Formula & Space group & Theory & Remark & Result \\
\hline
Ti3Mo3AgAl & R3 & PET-MAD-S 1.6 (machine-learned potential) & - & shear modulus (VRH average) 70.96 GPa; E_VRH 184.8 GPa; elastic stiffness constant C11 255.0 GPa; elastic stiffness constant C12 113.1 GPa; elastic stiffness constant C13 108.6 GPa; elastic stiffness constant C33 234.8 GPa \\
GaPbO3 & P-31m, #162 & GW (G₀W₀@HSE06) & doubtful & calculated bandgap energy 1.01 eV \\